Simulation summary

- SrPCl (I4mm): optB88-vdW lowest optical phonon at the zone centre (negative if imaginary) -109.8 cm⁻¹
- Hg2Zn2SeTe3 (Pm), -1% biaxial strain in the (001) plane: GGA-PBE lattice constant a 7.644 Å, lattice constant b 4.404 Å, lattice constant c 14.91 Å, density 6.672 g/cm³, mean distance to the nearest neighbour 2.653 Å, shortest distance from Zn to its first shell of neighbours 2.479 Å